DFT results

According to DFT-LDA, the (100) Sc2Zn surface (I4/mmm, #139) (9.8 Å film) has a N(E) within ~0.2 eV of EF of 1.422 states/eV per atom.
According to r²SCAN+rVV10, Zr replacing Sc in Sc3PtGa2Al3 (P-62m, #189) (1 in 9) has an energy of substitution of 0.22 eV.